Simulation summary

BaHf(BO3)2 (space group R-3c, rhombohedral) was studied in r2SCAN, where its crystal density equals 5.53 g/cc, its formation energy ΔE_cp relative to the most competing phases equals -35 meV/atom and its atomization energy per atom equals 6.99 eV per atom.